Al1 As3 B4 Sb2 in Imm2, No. 44; PBE; mean distance from As to its 3 nearest neighbours 2.175 Å
β-LiAsSe2; PBE; mean distance from As to its 3 nearest neighbours 2.477 Å